DFT results

At the r²SCAN+rVV10 level, a •C≡Si_3 centre near the polar-face 4H-SiC/SiO2 interface (0.8 Å into the 4H-SiC from interface 2, the C face, (000-1), of 4H-SiC against SiO2, total charge 0, reaction: C-H + HCl → C-Cl + H2) (remark: one path at one site in one model; an end point may not be fully relaxed; the products have a lower arrangement; not checked against measurements) shows an energy of the final state relative to the neutral passivated site alone and HCl in the gas of 4.58 eV.

At the RPBE level, a Ga dangling bond (backed by two As and one O) near the interface of Al2O3 on cation-terminated In0.5Ga0.5As(001) (0.5 Å into the In0.5Ga0.5As from interface 1, the upper cation-terminated (001) face of In0.5Ga0.5As against Al2O3, total charge 0, reaction: among the atoms of Ga-H + HCl, a step that breaks Cl-H and forms In-Cl, Al-O and H-H) (remark: one path at one site in one model; the H2 is bound to the site; the products have a lower arrangement; not checked against measurements) shows an energy of the final state relative to the neutral passivated site alone and HCl in the gas of 0.67 eV.